Crystal; Symmetry; Method; tin 5p occupation number per atom; Selenium 4p occupation number per atom; Mean energy of the filled selenium 4p states measured from the valence band edge [eV]
BaZnSn2Se6; C2/c; r2SCAN+rVV10; 2.0; 4.7; -2.18